DFT results

SevenNet-0 (machine-learned potential) gives wurtzite-stannite Ag2HgSnS4 an average volume per atom of 25.6 Å³ per atom. r2SCAN predicts that PtCu6 in R-3 has an average volume per atom of 12.1 Å³ per atom. PBEsol predicts that CoRhAs2P2 in Pc, monoclinic has an average volume per atom of 15.0 Å³ per atom. r2SCAN predicts that YRh2B2C in I4/mmm, tetragonal has an average volume per atom of 12.2 Å³ per atom. r2SCAN gives Zr4Co in Ibam, orthorhombic an average volume per atom of 20.6 Å³ per atom. r2SCAN+rVV10 gives Mn2CoS6 in C2/m an average volume per atom of 17.5 Å³ per atom. r2SCAN+D3(BJ) predicts that RbLi2AcSb2 in C2/m, monoclinic has an average volume per atom of 31.4 Å³ per atom. PBEsol predicts that Sn8C4AsPSe2 in Imm2, orthorhombic has an average volume per atom of 18.2 Å³ per atom. PBEsol+U predicts that Mg2ZnNiO4 in Cmmm, orthorhombic (remark: not the ground state) has an average volume per atom of 9.1 Å³ per atom. r2SCAN+D3(BJ)-ATM gives HfZr2Ag in P4/mmm, tetragonal an average volume per atom of 21.2 Å³ per atom. r2SCAN predicts that Sr2GeO4 in I4/mmm has an average volume per atom of 13.0 Å³ per atom. r2SCAN+D3(BJ) gives PdNb2S4Se2 in C2/m an average volume per atom of 20.1 Å³ per atom.